Calculated properties

* zinc-blende GaP, Zr_Ga, defect charge of +1: r²SCAN distance of the zirconium atom from its nominal lattice position 0.00 angstrom
* diamond (C), Zr_C, charge state q = 0: r²SCAN distance of the zirconium atom from its nominal lattice position 0.44 angstrom